{"compound": "Cu₂CdGeTe₄", "space_group": "I4̄2m", "system": "substitutional Ag impurity at the Cu site (Ag_Cu), 1 out of 8", "method": "evGW0@r2SCAN", "calculated E_LUMO − E_HOMO [eV]": 0.270}
{"compound": "Sb₄SeTe₅", "space_group": "Cm", "method": "HSE06+D3", "calculated largest spacing between adjacent energy levels near the Fermi level [eV]": 0.472, "calculated E_LUMO − E_HOMO [eV]": 0.472}
{"compound": "MgCN₂", "space_group": "I4̄2d", "method": "MGGAC", "calculated largest spacing between adjacent energy levels near the Fermi level [eV]": 4.949, "calculated E_LUMO − E_HOMO [eV]": 4.949}
{"compound": "Hf₃TaS₄Se₄", "space_group": "Cm", "system": "neutral Se vacancy defect (Vac_Se) (site 4 of 4), supercell of 24 atoms", "method": "TPSS", "density of states within about 0.4 eV of the Fermi energy [states/eV per atom]": 0.453}
{"compound": "ScCuIn", "space_group": "P-62m", "system": "(10-10) surface, 19.0 Å film", "method": "HSE06", "remark": "doubtful", "density of states within about 0.2 eV of the Fermi energy [states/eV per atom]": 0.341}
{"compound": "BaPdO₃", "space_group": "P6₃mc", "method": "LDA", "me* [m₀]": 1.50}
{"compound": "Y₂Sc₄AlN₇", "space_group": "R3̄m", "method": "r2SCAN", "unit cell dimension a [Å]": 3.227, "cell length c [Å]": 55.18}
{"compound": "Co₄Pt₆Ni₂CuAu₃", "space_group": "P1", "method": "EAM (force field)", "incompressibility [GPa]": 203}
{"compound": "AgAlS₂", "space_group": "P3m1", "system": "substitutional Pt impurity at the Al site (Pt_Al), 1 out of 9", "method": "PBEsol+SOC", "remark": "doubtful: the moment doesn't fit the electron count, so bands are partly filled on this k-mesh", "cell spin magnetic moment [μB]": 0.855, "largest atomic spin magnetic moment [μB]": 0.265, "largest magnitude of the atomic orbital moment μL [μB]": 0.063}
{"compound": "Cd₂Zn₃TeSSe₃", "space_group": "Pm", "method": "r2SCAN", "energy relative to the composition-weighted average of Cd₂Zn₃S₂Se₃ and Cd₂Zn₃Te₂Se₃ in their R3m forms [meV per atom]": 2.394}
{"compound": "Ba₆Mg₂In", "space_group": "Fmmm", "method": "r2SCAN", "density of states within about 0.2 eV of the Fermi energy [states/eV per atom]": 0.917}
{"compound": "SrCaAuO₂Cl", "space_group": "P2/m", "method": "HSE06", "energy relative to the composition-weighted average of Ca₂AuO₂Cl and Sr₂AuO₂Cl in their R3̄m forms [meV per atom]": 7.923}
{"compound": "L12 NbIr₃(311) surface", "system": "d_slab = 3.5 Å", "method": "HSE06", "remark": "doubtful: it includes the strain energy of another functional's geometry", "specific surface energy [J/m²]": 3.48}
{"compound": "TaW2Sn", "space_group": "Ama2", "method": "PBEsol", "density of states within about 0.4 eV of the Fermi energy [states/eV per atom]": 0.437, "energy relative to the composition-weighted average of W₃Sn and Ta₃Sn in their Pm3̄n forms [meV per atom]": -70.35}
{"compound": "La₃YIn₄", "space_group": "P4/mmm", "method": "PBEsol", "density of states within about 0.4 eV of the Fermi energy [states/eV per atom]": 0.716}
{"compound": "Sc₁₀FeRu", "space_group": "P1̄", "method": "r2SCAN", "mass per unit volume [g/cm3]": 3.830, "mean nearest-neighbour distance [Å]": 2.776, "unit cell dimension a [Å]": 5.828, "b-axis lattice constant [Å]": 6.568, "cell length c [Å]": 7.829, "average bond length from Fe to its 8 closest atoms [Å]": 2.715}
{"compound": "CrCuAl₂", "space_group": "P4/mmm", "system": "neutral Cr vacancy defect (Vac_Cr), supercell of 32 atoms", "method": "r2SCAN", "density of states within about 0.4 eV of the Fermi energy [states/eV per atom]": 0.412, "spin polarisation in the vicinity of the Fermi level [%]": 6.14, "cell spin magnetic moment [μB]": 16.41, "largest atomic spin magnetic moment [μB]": 2.969}
{"compound": "KInGe2O6", "space_group": "C2/c", "system": "(001) surface, 10.9 Å film", "method": "HISS", "EA [eV]": 3.66}
{"compound": "A15 Mo₃Ge", "system": "substitutional Fe impurity at the Ge site (Fe_Ge), 1 out of 8", "method": "LDA", "remark": "doubtful: the run may have ended in a false, metastable or unconverged electronic or spin state", "density of states within about 0.4 eV of the Fermi energy [states/eV per atom]": 0.616, "cell spin magnetic moment [μB]": 0.000, "largest atomic spin magnetic moment [μB]": 0.000}
{"compound": "Mg₂Cd₃S₄Se(100) surface", "space_group": "Imm2", "system": "d_slab = 8.2 Å", "method": "HSE06", "calculated bandgap energy [eV]": 3.08}
{"compound": "Na₂AgCl₃", "space_group": "Immm", "method": "PBEsol+D3(BJ)", "me* [m₀]": 0.37}
{"compound": "KLiTe", "space_group": "P4/nmm", "method": "optB88-vdW", "me* [m₀]": 0.22}
{"compound": "Rb₂IrO₂F₄(110) surface", "space_group": "C2/m", "system": "d_slab = 10.3 Å", "method": "PBEsol", "specific surface energy [J/m²]": 0.19}
{"compound": "V₃N₂(0001) surface", "space_group": "R3̄c", "system": "d_slab = 4.7 Å", "method": "r2SCAN", "density of states within about 0.2 eV of the Fermi energy [states/eV per atom]": 1.248}
{"compound": "Ca₂SnSiO₆", "space_group": "C2/m", "method": "B3LYP", "VRH shear modulus G [GPa]": 91.26, "E_Hill [GPa]": 230.5, "maximum zone-centre phonon frequency ω_max of the modelled cell [cm⁻¹]": 746.0, "Voigt-Reuss-Hill Poisson ratio ν_VRH": 0.263, "polycrystalline longitudinal sound velocity [km/s]": 7.637, "polycrystalline shear wave velocity [km/s]": 4.332}
{"compound": "ZrAgAl", "space_group": "I4mm", "method": "r2SCAN", "volume [Å³ per atom]": 18.2}
{"compound": "D019 MoIr₃", "system": "substitutional Au impurity at the Ir site (Au_Ir), 1 out of 18", "method": "HSE06", "substitution energy [eV]": 2.10}
{"compound": "YGa₄ScN₆", "space_group": "C2/m", "method": "AM05", "remark": "doubtful: it includes the strain energy of another functional's geometry", "energy relative to the composition-weighted average of Y₅ScN₆ and Ga₅ScN₆ in their C2/m forms [meV per atom]": 58.55}
{"compound": "CoSe₂", "space_group": "Fd3̄m", "method": "LDA", "calculated bandgap energy [eV]": 0.00, "expt.": "CoSe2 (phase not stated): band gap 0 eV (a metal, no gap)"}
{"compound": "Hf3Sn2S5Se5", "space_group": "P3m1", "system": "neutral Se vacancy (site 3 of 5), 45-atom cell, from the pure elements", "method": "r2SCAN+rVV10", "formation energy [eV]": 3.90}
{"compound": "LiCrS₂", "space_group": "C2/m", "system": "neutral Li self-interstitial (Liᵢ), supercell of 32 atoms", "method": "r2SCAN", "remark": "doubtful", "cell spin magnetic moment [μB]": 0.156, "largest atomic spin magnetic moment [μB]": 2.781}
{"compound": "Ca₂LaAl₉", "space_group": "R3̄m", "method": "HSEsol", "density of states within about 0.4 eV of the Fermi energy [states/eV per atom]": 0.363}